With r²SCAN, we obtain for MgTiNi2 in Fm-3m, No. 225 a formation energy of -0.3 eV/atom.
Calculations on LaIrAs in I41md with the RPA on formation and cohesion (on r2SCAN's orbitals) yield a formation energy by the RPA of -1.03 eV per atom.
With r2SCAN+U, we obtain for Sr3NiO4 in C2/m, No. 12 a density of 5.39 g/cm³ and an energy above competing phases of 42 meV/atom.
Calculations on Th3Mo2N7 in Pm, No. 6 with r²SCAN yield a density of 9.43 g/cm³, a cohesive energy of 6.52 eV/atom and a states at Fermi level of 0.285 per eV per atom.